DFT results

compound & system & method & remark & result \\
\hline
tetragonal (P42/nmc) ZrO2 with uncompensated O vacancies on 1.56% of the O sites & lattice-matched to the (001) plane of the polar phase at 0% biaxial strain, in its own lowest-energy orientation, Zr32O63 supercell & r2SCAN & the same calculation in r2SCAN+rVV10 missed its lab check & mean strain-clamped static permittivity, electronic plus ionic 59.0; static ε^S33 in the film frame, with the fourfold axis in the film plane 80.3; lowest principal static dielectric constant at constant strain 17.9; intermediate principal static dielectric constant (strain-clamped) 77.7; maximum principal value of the clamped static dielectric tensor (constant strain) 81.4 \\
t-Hf0.5Zr0.5O2:Ca (P42/nmc) with 3.12% Ca on the cation sublattice and 1.56% charge-compensating V_O on the O sublattice & lattice-matched to the polar phase's (001) plane under -3% biaxial strain, own minimum-energy orientation, cation disorder from a single Zr16Hf15CaO63 SQS & LDA & the same calculation in r2SCAN+rVV10 missed its lab check & mean strain-clamped static permittivity, electronic plus ionic 35.4; total (electronic + ionic) out-of-plane dielectric constant at fixed strain, with the fourfold axis normal to the film 19.9; lowest principal static dielectric constant at constant strain 19.9; intermediate principal static dielectric constant (strain-clamped) 38.5; maximum principal value of the clamped static dielectric tensor (constant strain) 47.7 \\
orthorhombic Pca2_1 HfO2 with Y and Gd on 6.25% and 6.25% of the cation sites and compensating V_O on 3.12% of the O sites & cell and ions relaxed to zero stress, single Hf28Y2Gd2O62 SQS cell & r2SCAN+rVV10 & - & mean strain-clamped static permittivity, electronic plus ionic 21.7; static dielectric tensor component ε11 at fixed strain, with 1 along the long axis a 19.1; b-axis static k value at fixed strain 22.0; εcc(0) at fixed strain, c being the polar axis 23.9 \\
perovskite-phase SrTiO3 & (111) film clamped to the lattice of SrMoO3, space group P1, pseudocubic axes a ≤ b ≤ c, single domain at 0 K and fixed strain & LDA & the same calculation in r2SCAN+rVV10 missed its lab check; a very soft mode makes the permittivity uncertain normal to the film; functionals disagree over twofold along one direction; functionals give different space groups; the cell is polar, so this may be a frozen ferroelectric's response; omits the quantum motion that keeps real SrTiO3 non-polar & mean zero-frequency dielectric permittivity ε(0) 520; static relative permittivity along the film normal 366; static dielectric constant along a 249; b-axis static dielectric constant 920; static dielectric tensor component εcc 382 \\
Hf0.5Zr0.5O2:Si (Pca2₁, Si on 3.12% of cation sites) & cell and ions relaxed to zero stress, single Zr16Hf15SiO64 SQS cell & HSE06 & - & mean strain-clamped static permittivity, electronic plus ionic 23.0; static dielectric tensor component ε11 at fixed strain, with 1 along the long axis a 20.0; b-axis static k value at fixed strain 24.4; εcc(0) at fixed strain, c being the polar axis 24.7 \\
barium-doped Hf0.5Zr0.5O2 in the polar Pca2_1 phase, Ba on 3.12% of cation sites with compensating V_O on 1.56% of O sites & (111) film, biaxial strain ε = +3%, one quasi-random cation arrangement in a Zr16Hf15BaO63 cell & r2SCAN & not checked against measurements & mean strain-clamped static permittivity, electronic plus ionic 30.5; out-of-plane static relative permittivity of the film, strain-clamped 27.7; average ion-clamped dielectric constant ε∞ 4.80; static dielectric tensor component ε11 at fixed strain, with 1 along the long axis a 22.3; b-axis static k value at fixed strain 31.8; εcc(0) at fixed strain, c being the polar axis 37.3 \\
P42/nmc tetragonal Hf0.5Zr0.5O2 containing 6.25% aluminum and 6.25% tantalum on the metal sites & cell and ions relaxed to zero stress, single Hf14Zr14Al2Ta2O64 SQS cell & r2SCAN+rVV10 & this method missed its lab check; the tetragonal cell is distorted, and is tetragonal only on average; functionals disagree widely & mean strain-clamped static permittivity, electronic plus ionic 33.0; lowest principal static dielectric constant at constant strain 17.1; intermediate principal static dielectric constant (strain-clamped) 37.6; maximum principal value of the clamped static dielectric tensor (constant strain) 44.2 \\
tetragonal (P42/nmc) ZrO2 with Sc on 9.38% of the cation sites and V on 9.38% of the cation sites & stress-free, one quasi-random Zr26Sc3V3O64 cell & PBEsol & the same calculation in r2SCAN+rVV10 missed its lab check; the cell is held, and may deform if free & mean strain-clamped static permittivity, electronic plus ionic 51.8; lowest principal static dielectric constant at constant strain 22.8; intermediate principal static dielectric constant (strain-clamped) 49.0; maximum principal value of the clamped static dielectric tensor (constant strain) 83.5 \\
P21/c Hf0.5Zr0.5O2 with 3.12% of the cations replaced by Mg, charge-balanced by O vacancies at 1.56% site concentration & lattice-matched to the polar phase's (111) plane under +2% biaxial strain, own minimum-energy orientation, cation disorder from a single Zr16Hf15MgO63 SQS & PBEsol & not checked against measurements & mean strain-clamped static permittivity, electronic plus ionic 20.4; static relative permittivity perpendicular to the film plane, strain held fixed, long axis inclined about 55° and twofold axis about 55° to the normal, the normal within the obtuse monoclinic angle 21.3; average ion-clamped dielectric constant ε∞ 5.22; lowest principal static dielectric constant at constant strain 17.0; intermediate principal static dielectric constant (strain-clamped) 21.6; maximum principal value of the clamped static dielectric tensor (constant strain) 22.4 \\
t-HfO2:Ca (P42/nmc) with 3.12% Ca on the cation sublattice and 1.56% charge-compensating V_O on the O sublattice & lattice-matched to the polar phase's (111) plane under -1% biaxial strain, own minimum-energy orientation, cation disorder from a single Hf31CaO63 SQS & LDA & the same calculation in r2SCAN+rVV10 missed its lab check; the tetragonal cell is distorted, and is tetragonal only on average & mean strain-clamped static permittivity, electronic plus ionic 28.9; out-of-plane static permittivity at fixed strain, fourfold axis about 55° from the film normal 32.3; lowest principal static dielectric constant at constant strain 22.7; intermediate principal static dielectric constant (strain-clamped) 28.8; maximum principal value of the clamped static dielectric tensor (constant strain) 35.2 \\
t-ZrO2:Y (P42/nmc) with 12.5% Y on the cation sublattice and 3.12% charge-compensating V_O on the O sublattice & lattice-matched to the polar phase's (111) plane under 0% biaxial strain, own minimum-energy orientation, cation disorder from a single Zr28Y4O62 SQS & r2SCAN+rVV10 & this method missed its lab check; the tetragonal cell is distorted, and is tetragonal only on average & mean strain-clamped static permittivity, electronic plus ionic 32.5; out-of-plane static permittivity at fixed strain, fourfold axis about 55° from the film normal 29.5; lowest principal static dielectric constant at constant strain 28.7; intermediate principal static dielectric constant (strain-clamped) 31.4; maximum principal value of the clamped static dielectric tensor (constant strain) 37.4 \\
monoclinic (P21/c) ZrO2 with Mg on 3.12% of the cation sites and compensating vacancies on 1.56% of the O sites & clamped to the polar phase's (111) plane at +3% biaxial strain, in its own lowest orientation, one quasi-random Zr31MgO63 cell & r2SCAN+rVV10 & not checked against measurements & mean strain-clamped static permittivity, electronic plus ionic 21.0; static relative permittivity perpendicular to the film plane, strain held fixed, long axis inclined about 55° and twofold axis about 55° to the normal, the normal within the obtuse monoclinic angle 20.8; average ion-clamped dielectric constant ε∞ 4.92; lowest principal static dielectric constant at constant strain 17.6; intermediate principal static dielectric constant (strain-clamped) 21.7; maximum principal value of the clamped static dielectric tensor (constant strain) 23.6 \\
tetragonal (P42/nmc) Hf0.5Zr0.5O2 with Mg on 6.25% of the cation sites and compensating vacancies on 3.12% of the O sites & clamped to the polar phase's (001) plane at 0% biaxial strain, in its own lowest orientation, one quasi-random Hf15Zr15Mg2O62 cell & r2SCAN & the same calculation in r2SCAN+rVV10 missed its lab check; the tetragonal cell is distorted, and is tetragonal only on average & mean strain-clamped static permittivity, electronic plus ionic 32.9; static ε^S33 in the film frame, with the fourfold axis in the film plane 36.7; lowest principal static dielectric constant at constant strain 20.4; intermediate principal static dielectric constant (strain-clamped) 36.3; maximum principal value of the clamped static dielectric tensor (constant strain) 42.0 \\
gallium- and vanadium-doped TiO2 anatase (1 Ga and 1 V in place of titanium in 8 formula units) & lowest-energy configuration found, relaxed to zero stress, space group P-42m, parent anatase axes with a ≤ b, single domain at 0 K and constant strain & PBEsol & the same calculation in r2SCAN+rVV10 missed its lab check & mean zero-frequency dielectric permittivity ε(0) 52.3; static dielectric constant along a 62.7; b-axis static dielectric constant 62.7; static dielectric tensor component εcc 31.5 \\
manganese-doped Hf0.5Zr0.5O2 in the polar Pca2_1 phase, Mn on 9.38% of cation sites with compensating V_O on 4.69% of O sites & cell and ions relaxed to zero stress, single Zr15Hf14Mn3O61 SQS cell & r2SCAN+rVV10 & - & mean strain-clamped static permittivity, electronic plus ionic 24.5; static dielectric tensor component ε11 at fixed strain, with 1 along the long axis a 20.6; b-axis static k value at fixed strain 24.7; εcc(0) at fixed strain, c being the polar axis 28.3 \\
P21/c ZrO2 with 6.25% of the cations replaced by Gd, charge-balanced by O vacancies at 1.56% site concentration & lattice-matched to the polar phase's (001) plane under 0% biaxial strain, own minimum-energy orientation, cation disorder from a single Zr30Gd2O63 SQS & r2SCAN+rVV10 & not checked against measurements & mean strain-clamped static permittivity, electronic plus ionic 19.4; static permittivity normal to the film at fixed strain, with its long axis along the film's normal and its twofold axis in the film's plane 16.5; average ion-clamped dielectric constant ε∞ 4.82; lowest principal static dielectric constant at constant strain 16.2; intermediate principal static dielectric constant (strain-clamped) 20.5; maximum principal value of the clamped static dielectric tensor (constant strain) 21.4 \\
indium-doped ZrO2 in the polar Pca2_1 phase, In on 6.25% of cation sites with compensating V_O on 1.56% of O sites & (111) film, biaxial strain ε = +2%, one quasi-random cation arrangement in a Zr30In2O63 cell & PBEsol & not checked against measurements & mean strain-clamped static permittivity, electronic plus ionic 29.3; out-of-plane static relative permittivity of the film, strain-clamped 27.7; average ion-clamped dielectric constant ε∞ 5.45; static dielectric tensor component ε11 at fixed strain, with 1 along the long axis a 23.4; b-axis static k value at fixed strain 31.3; εcc(0) at fixed strain, c being the polar axis 33.3 \\
layered Ruddlesden-Popper perovskite Sr3Hf2O7 & (001)-oriented film under -2% biaxial strain, space group C2/c, axes of the ideal Ruddlesden-Popper cell with a ≤ b, single domain, 0 K, constant strain & PBEsol & not checked against measurements & mean zero-frequency dielectric permittivity ε(0) 26.6; static relative permittivity along the film normal 17.6; static dielectric constant along a 31.0; b-axis static dielectric constant 31.0; static dielectric tensor component εcc 17.6 \\
P21/c Hf0.5Zr0.5O2 with 6.25% of the cations replaced by Y, charge-balanced by O vacancies at 1.56% site concentration & lattice-matched to the polar phase's (111) plane under 0% biaxial strain, own minimum-energy orientation, cation disorder from a single Hf15Zr15Y2O63 SQS & PBEsol & not checked against measurements; the monoclinic phase is strongly distorted & mean strain-clamped static permittivity, electronic plus ionic 25.4; clamped static ε⊥, with the long axis at approx. 55° and the twofold axis at approx. 55° to the film normal and the normal within its acute angle 23.8; average ion-clamped dielectric constant ε∞ 5.05; lowest principal static dielectric constant at constant strain 18.0; intermediate principal static dielectric constant (strain-clamped) 24.1; maximum principal value of the clamped static dielectric tensor (constant strain) 34.0 \\
tin-doped monoclinic HfO2, S.G. P21/c, 3.12% cation-site doping, 1.56% of O sites vacant and uncompensated & cell and ions relaxed to zero stress, single Hf31SnO63 SQS cell & r2SCAN & not checked against measurements & mean strain-clamped static permittivity, electronic plus ionic 18.4; average ion-clamped dielectric constant ε∞ 4.66; lowest principal static dielectric constant at constant strain 15.2; intermediate principal static dielectric constant (strain-clamped) 19.2; maximum principal value of the clamped static dielectric tensor (constant strain) 20.6 \\
t-Hf0.5Zr0.5O2:Er (P42/nmc) with 6.25% Er on the cation sublattice and 1.56% charge-compensating V_O on the O sublattice & cell and ions relaxed to zero stress, single Hf15Zr15Er2O63 SQS cell & HSE06 & the same calculation in r2SCAN+rVV10 missed its lab check & mean strain-clamped static permittivity, electronic plus ionic 50.3; lowest principal static dielectric constant at constant strain 20.6; intermediate principal static dielectric constant (strain-clamped) 58.7; maximum principal value of the clamped static dielectric tensor (constant strain) 71.6 \\
t-HfO2:Co (P42/nmc) with 6.25% Co on the cation sublattice and 3.12% charge-compensating V_O on the O sublattice & cell and ions relaxed to zero stress, single Hf30Co2O62 SQS cell & PBEsol & the same calculation in r2SCAN+rVV10 missed its lab check; the tetragonal cell is distorted, and is tetragonal only on average & mean strain-clamped static permittivity, electronic plus ionic 35.6; lowest principal static dielectric constant at constant strain 20.9; intermediate principal static dielectric constant (strain-clamped) 32.8; maximum principal value of the clamped static dielectric tensor (constant strain) 53.1 \\
P21/c ZrO2 with 6.25% of the cations replaced by La, charge-balanced by O vacancies at 1.56% site concentration & lattice-matched to the polar phase's (001) plane under -1% biaxial strain, own minimum-energy orientation, cation disorder from a single Zr30La2O63 SQS & r2SCAN+rVV10 & not checked against measurements & mean strain-clamped static permittivity, electronic plus ionic 20.0; static permittivity normal to the film at fixed strain, with its long axis along the film's normal and its twofold axis in the film's plane 17.3; average ion-clamped dielectric constant ε∞ 4.90; lowest principal static dielectric constant at constant strain 17.0; intermediate principal static dielectric constant (strain-clamped) 21.2; maximum principal value of the clamped static dielectric tensor (constant strain) 22.0 \\
yttrium-doped HfO2 in the polar Pca2_1 phase, Y on 6.25% of cation sites with compensating V_O on 1.56% of O sites & cell and ions relaxed to zero stress, single Hf30Y2O63 SQS cell & PBEsol & - & mean strain-clamped static permittivity, electronic plus ionic 22.3; static dielectric tensor component ε11 at fixed strain, with 1 along the long axis a 19.8; b-axis static k value at fixed strain 24.1; εcc(0) at fixed strain, c being the polar axis 23.0 \\
polar orthorhombic (Pca21) HfO2 with Y on 12.5% of the cation sites and compensating vacancies on 3.12% of the O sites & (001) film at 0% biaxial strain, one quasi-random Hf28Y4O62 cell & LDA & not checked against measurements & mean strain-clamped static permittivity, electronic plus ionic 22.5; out-of-plane static relative permittivity of the film, strain-clamped 25.1; average ion-clamped dielectric constant ε∞ 4.99; static dielectric tensor component ε11 at fixed strain, with 1 along the long axis a 19.6; b-axis static k value at fixed strain 22.8; εcc(0) at fixed strain, c being the polar axis 25.1 \\
t-HfO2:Gd (P42/nmc) with 6.25% Gd on the cation sublattice and 1.56% charge-compensating V_O on the O sublattice & cell and ions relaxed to zero stress, single Hf30Gd2O63 SQS cell & HSE06 & the same calculation in r2SCAN+rVV10 missed its lab check; the tetragonal cell is distorted, and is tetragonal only on average; the cell is held, and may deform if free; functionals disagree widely & mean strain-clamped static permittivity, electronic plus ionic 27.1; lowest principal static dielectric constant at constant strain 21.4; intermediate principal static dielectric constant (strain-clamped) 28.4; maximum principal value of the clamped static dielectric tensor (constant strain) 31.7 \\
monoclinic (P21/c) Hf0.5Zr0.5O2 with Sb on 6.25% of the cation sites and compensating vacancies on 1.56% of the O sites & stress-free, one quasi-random Hf15Zr15Sb2O63 cell & r2SCAN & - & mean strain-clamped static permittivity, electronic plus ionic 19.9; lowest principal static dielectric constant at constant strain 17.0; intermediate principal static dielectric constant (strain-clamped) 20.8; maximum principal value of the clamped static dielectric tensor (constant strain) 22.0 \\
t-Hf0.5Zr0.5O2:Ga (P42/nmc) with 6.25% Ga on the cation sublattice and 1.56% charge-compensating V_O on the O sublattice & lattice-matched to the polar phase's (001) plane under -2% biaxial strain, own minimum-energy orientation, cation disorder from a single Hf15Zr15Ga2O63 SQS & LDA & the same calculation in r2SCAN+rVV10 missed its lab check & mean strain-clamped static permittivity, electronic plus ionic 40.0; total (electronic + ionic) out-of-plane dielectric constant at fixed strain, with the fourfold axis normal to the film 19.4; lowest principal static dielectric constant at constant strain 19.4; intermediate principal static dielectric constant (strain-clamped) 43.7; maximum principal value of the clamped static dielectric tensor (constant strain) 57.1 \\
P42/nmc tetragonal ZrO2 containing 6.25% barium and 6.25% molybdenum on the metal sites & cell and ions relaxed to zero stress, single Zr28Ba2Mo2O64 SQS cell & r2SCAN & the same calculation in r2SCAN+rVV10 missed its lab check; the tetragonal cell is distorted, and is tetragonal only on average & mean strain-clamped static permittivity, electronic plus ionic 41.6; lowest principal static dielectric constant at constant strain 24.6; intermediate principal static dielectric constant (strain-clamped) 44.4; maximum principal value of the clamped static dielectric tensor (constant strain) 55.9 \\
Pca2_1 ZrO2 with 12.5 cat.% La clustered on adjacent cation sites and compensating V_O on 3.12% of O sites & Zr28La4O62 periodic cell, no epitaxial constraint, relaxed lattice & r2SCAN+rVV10 & the polar phase is strongly distorted & mean strain-clamped static permittivity, electronic plus ionic 37.2; static dielectric tensor component ε11 at fixed strain, with 1 along the long axis a 28.5; b-axis static k value at fixed strain 30.1; εcc(0) at fixed strain, c being the polar axis 53.0 \\
monoclinic (P21/c) HfO2 where Nb occupies 3.12% of the cation sites and N occupies 1.56% of the anion sites & cell and ions relaxed to zero stress, single Hf31NbO63N SQS cell & LDA & - & mean strain-clamped static permittivity, electronic plus ionic 17.9; lowest principal static dielectric constant at constant strain 14.4; intermediate principal static dielectric constant (strain-clamped) 18.8; maximum principal value of the clamped static dielectric tensor (constant strain) 20.6 \\
t-Hf0.5Zr0.5O2:Al (P42/nmc) with 6.25% Al on the cation sublattice and 1.56% charge-compensating V_O on the O sublattice & lattice-matched to the polar phase's (111) plane under +1% biaxial strain, own minimum-energy orientation, cation disorder from a single Hf15Zr15Al2O63 SQS & r2SCAN+rVV10 & this method missed its lab check; the tetragonal cell is distorted, and is tetragonal only on average & mean strain-clamped static permittivity, electronic plus ionic 41.4; out-of-plane static permittivity at fixed strain, fourfold axis about 55° from the film normal 41.9; lowest principal static dielectric constant at constant strain 18.6; intermediate principal static dielectric constant (strain-clamped) 49.6; maximum principal value of the clamped static dielectric tensor (constant strain) 56.0 \\